{"formula": "NiAl", "sg": "Pm-3m", "case": "H-O pair (interstitial H and O off-centre on a vacant Ni site), CsCl type structure, 108-site supercell, 2.09 Å apart, sharing no host neighbours, H beside 1 Ni, O beside 4 Al and 1 Ni", "xc": "PBEsol on rescaled r2SCAN geometries", "remark": "not checked against measurements; the lone H has another site of nearly the same energy; may include binding to the vacancy beside O", "binding energy (positive for attraction) [eV]": 0.197}
{"formula": "clean (10-10) surface of GaN", "case": "C atom (bonded to 3 H and C; one of 3 alike) of intact adsorbed AlEt3, coverage 1.01 per nm²", "xc": "PBEsol ΔSCF on r2SCAN+rVV10 geometries", "remark": "its lab check passed, but had no case like this; at best metastable, as a reacted form is lower", "C 1s binding energy (referenced to the vacuum level of the adsorbate-free surface, calibrated to one measured line) [eV]": 289.89}
{"formula": "the gas-phase oxidative addition WCp2 + SiH2Cl2 → W(SiH2Cl)Cp2Cl", "xc": "r2SCAN-D4//ωB97X-D3(BJ)", "remark": "the same calculation in ωB97M-V missed its lab check on activation energies; strong spin-orbit coupling is left out", "enthalpy of activation at 298 K (triplet pathway, from separated reactants) [kJ/mol]": -3.6}
{"formula": "non-crystalline In-Ga oxide of metal composition In:Ga = 1:1", "case": "O atom (bonded to 1 In and 2 Ga; 2.50 Å from the defect) at interstitial H (charge -1; as a hydroxyl; nearest metals Ga at 2.3 Å, Ga at 2.5 Å, In at 2.6 Å, Ga at 2.6 Å and In at 2.9 Å)", "xc": "HSE06 on r2SCAN geometries", "remark": "such values missed their lab check; a learned potential made the glass; metals trap two of the electrons, and in HSE06 such forms are almost never as stable as charge +1; includes a lasting rearrangement of the glass", "¹⁷O QCC (C_Q) [MHz]": 4.99}
{"formula": "baddeleyite (ZrO2)", "case": "Hf_{Zr}-N_{O} complex, charge +2, spin 1/2, on the O site with 3 Zr at a mean 2.09 Å, about C1 symmetry, nucleus: Hf with 6 O at 2.06 to 2.25 Å and 1 N at 2.24 Å, part of the defect, 2.24 Å from the atom with the most spin", "xc": "DD-PBE0 on HSE06 geometries", "net unpaired spin inside the atomic Voronoi polyhedron [electrons]": -0.004}
{"formula": "monoclinic HfO2", "sg": "P21/c", "case": "Rh on Hf's site, charge -2, spin 1/2, about C1 symmetry, nucleus: O with 3 Hf at 2.10 to 2.21 Å and 1 Rh at 2.18 Å, 2.18 Å from the atom with the most spin", "xc": "HSE06", "N_p↑ − N_p↓ in the atom's PAW sphere [electrons]": 0.006}
{"formula": "In2O3 in the amorphous phase", "case": "O atom (bonded to 3 In; 3.62 Å from the defect) at an O vacancy with one H 3.8 Å away (charge -1; as H on metal; the missing O was bonded to 3 In; the metals nearest to the vacant site are In at 1.8 Å, In at 1.9 Å, In at 2.2 Å, In at 3.5 Å and In at 3.5 Å)", "xc": "HSE06 on r2SCAN geometries", "remark": "such values missed their lab check; a learned potential made the glass; it may ionize in a larger cell; metals trap two of the electrons, and in HSE06 such forms are almost never as stable as charge +1; the sign means little, as η is near 1", "¹⁷O QCC (C_Q) [MHz]": 4.46}
{"formula": "Ca/1T-PtSe2 monolayer with one upper-face Se monovacancy (one Ca atom, no substrate)", "case": "at the transition state for passing through", "xc": "r2SCAN+rVV10", "Δz from the sheet mid-plane (positive upward) [Å]": 0.23, "Bader charge of Ca [e]": 1.46, "Hirshfeld atomic spin moment, Ca [μB]": 0.04, "total magnetization [μB]": 2, "shortest Ca-Pt distance [Å]": 2.66, "shortest Ca-Se distance [Å]": 2.82}